Simulation summary

1. orthorhombic PdAsSe [#60], temperature: 600, bands: hse06, carriers: electrons, doping: 19: r2SCAN's bands fitted to HSE06's (with spin-orbit coupling) HSE06 band gap of the underlying bands, including spin–orbit coupling 1.13 eV
2. tetragonal NaSr₂SbO [#123], carriers: both: hybrid DFT (HSE06) minimum vertical separation between the two lowest conduction bands near the CBM (HSE06, up to 5 eV) 1.41 eV, smallest eigenvalue of the HSE06 hole effective mass tensor 0.09 m_0, largest principal hole effective mass (HSE06) 0.53 m_0, assured hole DOS mass m_dh calculated with the HSE06 hybrid functional 0.26 m_0, HSE06 hole complexity factor 1.5, assured valence-band Fermi surface complexity factor N_v*K* from HSE06 1.5
3. Hg2MoO4 [C2/c]: r2SCAN with independent particles and HSE06's gap, at 589 nm Δn at 589 nm (for hν < direct E_g) 0.640, refractive index at 589 nm (for photon energies below the direct gap) 2.40
4. monoclinic GeIr₂Te₃ [#4], temperature: 300: r2SCAN+rVV10 relative weight of four-phonon processes in the scattering of heat-conducting phonons at 300 K (r2SCAN Boltzmann transport) 2.7 %, Λ at κ_cum/κ_L = 0.5 (r2SCAN phonon BTE, 300 K) 91.2 nm
5. Bi2Mg4O9 [P-3c1]: DFT (r2SCAN) lattice thermal conductivity along the most conductive direction at 300 K (BTE, r2SCAN) 9.07 W/m·K
6. Na2PdC4 [C2/m]: hybrid DFT (HSE06) formation enthalpy 0.34 eV per atom
7. tetragonal CaIn₄Pb₅ [#123]: DFT (r2SCAN) magnetic moment 0.00 Bohr magnetons per atom
8. Cu3VSe4 [P-43m], temperature: 300, bands: hse06, carriers: electrons, doping: 19: AMSET without the carriers' screening of phonons (r2SCAN's bands fitted to HSE06's, with spin-orbit coupling) n-type Seebeck coefficient S (10¹⁹ cm⁻³, 300 K, AMSET) -487 μV/K, n-type PF_max at 300 K calculated with AMSET 15.2 μW/(cm K²), maximum n-type power factor along the best axis at 300 K (AMSET) 15.2 μW/(cm K²), thermoelectric power factor (PF) anisotropy ratio, best/worst axis, with electron doping optimised for the best axis (AMSET, T = 300 K) 1.0, ZT at optimal n-type doping (T = 300 K, assumed κ_L) 0.38
9. monoclinic HgIn₄Te₃ [#13]: linear response in r2SCAN e-ph coupling parameter λ from the r²SCAN meta-GGA 0.74
10. monoclinic hafnium molybdate (HfMo₂O₈) [#12], temperature: 300: Boltzmann equation in r2SCAN+rVV10 average lattice thermal conductivity at 300 K from the Boltzmann transport equation with r2SCAN 2.35 W/m·K, vdW-corrected r2SCAN phonon thermal conductivity κ_ph in the direction of poorest heat conduction at 300 K 1.56 W/m·K, κ_L,max/κ_L,min at 300 K (r2SCAN, BTE) 2.11, mean relative phonon linewidth at 300 K (dispersion-corrected r2SCAN) 4.3 %, r2SCAN BTE coherent share of κ_lat at 300 K 16.00 %
11. trigonal K₃Na₃Bi₂ [#164]: r2SCAN+rVV10 D_calc 3.45 g/cm³, energy relative to competing phases 13 meV per atom, atomization energy per atom 1.93 eV per atom
12. rhombohedral CoNi₃H₆ [#146], spin-restricted: DFT (r2SCAN) D_calc 6.68 g/cm³, atomization energy per atom 3.15 eV per atom, density of states at the Fermi energy 0.426 per eV per atom